First-principles data

Within PBE0-D3(BJ)//ωB97X-D3(BJ), the gas-phase dissociation Ru(CO)2(CNMe) → Ru(CO)(CNMe) + CO (CNMe: methyl isocyanide) (remark: not checked against measurements; a ground state's spin is unsure) is found to have a bond strength (BDE, 0 K) of 1.97 eV.
An In atom (bonded to 5 O; 3.24 Å from the defect) at interstitial H (charge -1; as H on metal; nearest metals In at 1.9 Å, In at 2.1 Å, In at 2.9 Å, In at 3.2 Å and In at 3.7 Å) in a-In–Ga–Zn–O with cation ratio In:Ga:Zn = 3:1:1 was studied in LAK on r2SCAN geometries (remark: such values missed their lab check, which had only other elements; a learned potential made the glass; usually not the lowest form at this charge; includes a lasting rearrangement of the glass), where its ¹¹⁵In quadrupolar coupling constant C_Q equals -324 MHz.
Within r2SCAN on HSE06 geometries, the point defect H_{i} in c-boron nitride (spin-1/2 defect with charge 0 in a roughly C_3v configuration) is found to have an integrated spin density summed over all B sites of 0.58 electrons, an integrated spin density summed over all H sites of 0.15 electrons and an integrated spin density summed over all N sites of 0.28 electrons.
Within r2SCAN-D4//ωB97X-D3(BJ), the gas-phase dissociative ionization e⁻ + BCl3(PMe3) → BCl3⁺ + PMe3 + 2 e⁻ (remark: not checked against measurements) is found to have a 0 K thermochemical threshold energy of 12.44 eV.
one N2 molecule on free-standing graphene with a divacancy whose 4 rim atoms are replaced by O was studied in RPBE-D3(0) on r2SCAN+rVV10 geometries (remark: r2SCAN+rVV10 missed its lab check on the few such cases measured; partly strain, at r2SCAN+rVV10's lattice constant), where its permeation transition-state energy relative to the gas phase equals 4.71 eV and its activation energy for permeation from the physisorbed state equals 4.83 eV.
Within LAK on r2SCAN geometries, ZnO in the P63mc structure containing 5.9×10²⁰ antimony impurities per cubic centimeter on 1.39% of the zinc lattice positions (periodic dopant array, charge state q = 0, cell fixed to the undoped r2SCAN lattice, local symmetry 3m, no SOC) (remark: not checked against measurements; another form is close in energy, and other methods may prefer it) is found to have a mean energy of the Sb p level in the conduction band (above the valence band edge) of 3.86 eV, a bottom of the Sb p level in the conduction band (above the valence band edge) of 3.60 eV, a top of the Sb p level in the conduction band (above the valence band edge) of 4.48 eV, a filling of the Sb p level in the conduction band of 0.0 % and a share on Sb of the Sb p level in the conduction band of 31 %.
KTaO3 perovskite ((001) film, +1% biaxial epitaxial strain, Amm2, apc ≤ bpc) was studied in DFT (PBEsol) (remark: not checked against measurements), where its average Ta polar off-centering along a equals 0.063 angstrom, its average polar displacement of Ta along b equals 0.063 angstrom and its average polar shift of Ta in the c direction equals 0.000 angstrom.
A Si atom (bonded to 4 O at 1.60 to 1.63 Å; 5.1 Å into the amorphous SiO2 from the interface) in a stack of amorphous SiO2 on the (010) surface of β-Ga2O3 was studied in PBEsol ΔSCF on HSE06 geometries (remark: atoms' shifts narrowly missed their lab check; one small model of the interface; the frozen core made Si's shifts 12% too large in test molecules), where its Si 2p BE shift (reference: mean peak position inside the amorphous SiO2 film) equals 0.17 eV, its initial-state component of the silicon 2p chemical shift from the mean peak position inside the amorphous SiO2 equals 0.17 eV and its final-state contribution to the Si 2p core-level shift relative to the mean line inside the amorphous SiO2 equals 0.00 eV.
The point defect La_{C} in 4H-silicon carbide (4H, C(h) site, q = -1, La off-center, no phonon–carrier scattering, orientational average) was studied in HSE06 (partly with r2SCAN force constants) + T-matrix and Boltzmann transport (remark: the same calculation in r2SCAN missed its lab check on dopants that give free carriers; the defect's scattering is probably a little low; rough, as it's largely extrapolated to long waves; from a small supercell, whose images affect the defect strongly), where its κph (T = 300 K, n_def = 1 × 10²¹ cm⁻³) equals 36.6 W/m-K.
Within RPBE on PBEsol geometries, the 1/3⟨11-20⟩(0001) edge dislocation in hafnium [P63/mmc] (dislocation with 1/3⟨11-20⟩ Burgers vector on the (0001) slip plane, line parallel to ⟨1-100⟩, periodic dipoles with 27 Å between cores) (remark: not checked against measurements) is found to have an E_core + Eel per unit length of dislocation of 0.890 eV/Å.
Within r2SCAN+rVV10, a free-standing (201) film of 8 cation layers cut from antipolar orthorhombic (Pbca) ZrO2 (indexed on a 10.1 × 5.3 × 5.1 Å cell, with 3 H2O taken up on each face per 75 Å² cell) (remark: not checked against measurements) is found to have an average bond length d_avg of surface O coordinated to 2 metal atoms of 2.03 angstrom, an average Bader charge of 2-fold coordinated surface O of -1.30 e, an average bond length d_avg of surface O coordinated to 3 metal atoms of 2.12 angstrom, an average Bader charge of 3-fold coordinated surface O of -1.31 e, a mean cation–OH bond distance for 1-fold coordinated OH at the surface of 2.07 angstrom and a mean net Bader charge of OH attached to 1 cation at the surface of -0.68 e.
Within transition-state theory on r2SCAN+rVV10, the reaction MoCl5 → MoCl4* + Cl* on clean amorphous HfO2 (at a gas pressure of 10 Pa, in a 1.19 nm² simulation cell) (remark: this method missed its lab check on sticking probabilities; an upper limit; no saddle was found; one patch of a glass that a learned potential made) is found to have a lg(r_net / s⁻¹) per site, competing pathways excluded, T = 150 °C of 4.2, a lg(r_net / s⁻¹) per site, competing pathways excluded, T = 250 °C of 4.1, a lg(r_net / s⁻¹) per site, competing pathways excluded, T = 350 °C of 4.1 and a lg(r_net / s⁻¹) per site, competing pathways excluded, T = 450 °C of 4.1.